- tetragonal Ti₂Ag in No. 139, (101)-oriented surface, t_film = 5.6 Å: HISS density of states within about 0.2 eV of the Fermi level 0.595 states/eV per atom
- hexagonal Ti₄AlSiN₂ in No. 187, (11-20)-oriented surface, t_film = 4.4 Å: DFT-LDA density of states within about 0.2 eV of the Fermi level 0.769 states/eV per atom